First-principles data

Within an independent-particle absorption spectrum (r2SCAN, shifted to HSE06's gap), Ge<sub>2</sub>ON<sub>2</sub> [#36] is found to have a birefringence at 589 nm of 0.096, an optical constant n at 589 nm of 1.93 and a calculated energy of the absorption threshold above the fundamental gap of 0.26 eV. Experiment gives Ge2ON2 (phase not stated) a refractive index of 1.8 (film, GeO2 layer nitrided by long ammonia anneal).
In<sub>2</sub>TiOF<sub>4</sub> [#62] was studied in an independent-particle absorption spectrum (r2SCAN+rVV10, shifted to HSE06's gap), where its birefringence at 589 nm equals 0.473, its optical constant n at 589 nm equals 2.37 and its calculated energy of the absorption threshold above the fundamental gap equals 0.21 eV.
Within an independent-particle absorption spectrum (r2SCAN+rVV10, shifted to HSE06's gap), Rb<sub>2</sub>CuAlSb<sub>2</sub> [#59] is found to have a birefringence at 589 nm of 1.011, an optical constant n at 589 nm of 3.21 and a calculated energy of the absorption threshold above the fundamental gap of 0.12 eV.
Within an independent-particle absorption spectrum (r2SCAN, shifted to HSE06's gap), ZnSe<sub>2</sub>O<sub>5</sub> [#60] is found to have a birefringence at 589 nm of 0.087, an optical constant n at 589 nm of 2.03 and a calculated energy of the absorption threshold above the fundamental gap of 0.31 eV.
K<sub>2</sub>NiC<sub>2</sub> [#164] was studied in an independent-particle absorption spectrum (r2SCAN+rVV10, shifted to HSE06's gap), where its birefringence at 589 nm equals 1.323, its optical constant n at 589 nm equals 2.62 and its calculated energy of the absorption threshold above the fundamental gap equals 0.02 eV.
2H-SnS2 [P-3m1] was studied in an independent-particle absorption spectrum (r2SCAN+rVV10, shifted to HSE06's gap), where its birefringence at 589 nm equals 0.105, its optical constant n at 589 nm equals 2.84 and its calculated energy of the absorption threshold above the fundamental gap equals 0.45 eV. In the lab, it shows a size of the birefringence of 0.69 (CdI2 type, single crystal, at 690 nm) and a refractive index of 2.16 (at 589 nm, least principal value).
Within an independent-particle absorption spectrum (r2SCAN, shifted to HSE06's gap), LiCa3NbN4 [P-1] is found to have a birefringence at 589 nm of 0.135, an optical constant n at 589 nm of 2.43 and a calculated energy of the absorption threshold above the fundamental gap of 0.18 eV.
Within an independent-particle absorption spectrum (r2SCAN+rVV10, shifted to HSE06's gap), wurtzite InP [P63mc] is found to have a birefringence at 589 nm of 0.073, an optical constant n at 589 nm of 3.32 and a calculated energy of the absorption threshold above the fundamental gap of 0.09 eV. In experiments on InP (zincblende, F-43m), the refractive index is 3.45 (298 K).